Calculated properties

When TiMnO4 (space group P21/c) (+2% biaxial strain in the (001) plane, other dimensions held) is calculated with DFT-PBEsol, the net magnetic moment μ is 0.00 μB per atom.

When CoFe3Mn2 (space group C2/m, no. 12) is calculated with DFT-PBEsol (remark: doubtful), the min. optical phonon freq. at Γ (imag. as negative) is 193.8 cm⁻¹.